DFT results

formula	space group	system	functional	result	measured
RuZr6S	No. 2	-	PBEsol+SOC	density of states within about 0.4 eV of the Fermi energy 0.782 states/eV per atom	-
SnGeSe3	No. 14	nanosheet, 1L nanosheet	r²SCAN+rVV10	ΔH_f -0.3 eV/atom	-
ZrHfSi4	No. 2	-	DFT (PBEsol)	ΔH_f -0.7 eV/atom	-
Zn2ZrHf	No. 123	neutral interstitial C, 32-atom cell, chemical potentials of the pure elements	r²SCAN+SOC	formation energy E_f 0.1 eV	-
Ir3Fe	No. 221	-	DFT (PBEsol)	cell length a 3.746 Å	a = 3.792 Å (chengdeite)
InGaZnO4	R3m	H substituting for Ga, 1 in 4	DFT (r2SCAN)	substitution energy 6.2 eV	-
Ga3AlCs4H8	No. 8	-	DFT (r2SCAN)	theoretical density 3.527 g cm⁻³; cell length a 12.19 Å; b-axis length 9.451 Å; c lattice constant 7.039 Å; conventional unit-cell parameter β 115.7 degrees; mean Al–neighbor distance (2 nearest neighbors) 1.665 Å	-
Sn3Au2In2	No. 107	Ag dopant on an In site (12-fold site), site fraction 1/10	WC	density of states within about 0.4 eV of the Fermi energy 0.383 states/eV per atom	-
orthorhombic copper germanide	-	-	DFT (PBEsol)	volume per atom 12 Å³/atom	-
BaGeO3	P212121	(100) surface, 9.1 Å film	HSE12	calculated lowest direct bandgap 5.715 eV	-
Ni2Co	-	(0001) surface slab, ≈12-Å-thick layer, film plane {111} in the underlying cubic frame	BLYP	work function Φ 4.5 eV	-
tetragonal strontium titanate	-	Mo dopant on a Ti site, site fraction 1/8	r²SCAN+D3(BJ)-ATM	substitution energy 4.3 eV	-